| Crystal | Case | Theory | Remark | IR intensity per cell from the dynamic dipole normal to the surface [km/mol] |
|---|---|---|---|---|
| low-cristobalite SiO2(101) (single-silanol coverage: 4.9 nm⁻²) | band of the bend of OH bonded to Si (mixed with the Si-O stretch of OH bonded to Si; the 2nd highest in wavenumber of 3 such; one mode per cell) at the reacting site after the step O-H* + SiPh(OMe)3 → O-SiPh(OMe)2* + MeOH, cell area 1.6 nm² | rev-vdW-DF2 | not checked against measurements; the product may have lower forms | 110 |